Crystal & System & Functional & Remark & C_Q (e²qQ/h) of ¹⁷O [MHz] & η (EFG) \\
\hline
InGaZnO₄ (amorphous) & O atom (bonded to 1 In, 1 Ga and 1 Zn; 3.44 Å from the defect) at an O vacancy (charge +2; the missing O was bonded to 2 In and 2 Zn; nearest metals Zn at 2.2 Å, In at 2.3 Å, In at 2.4 Å, Zn at 2.5 Å and Zn at 3.4 Å) & r2SCAN & such values missed their lab check; a learned potential made the glass & 5.55 & 0.88 \\